DFT results

wurtzite GaN (P63mc), interstitial Ti, charge +1, spin 3/2, about C3v symmetry, nucleus: Ga with 4 N at 1.92 to 2.04 Å and 1 Ti at 2.56 Å, 2.56 Å from the atom with the most spin, mean of 3 alike by r2SCAN on HSE06 geometries (remark: the ground state is unsure) → e²qQ/h for ⁶⁹Ga 23.4 MHz, spin-up minus spin-down electron count in the atom's Voronoi cell 0.056 electrons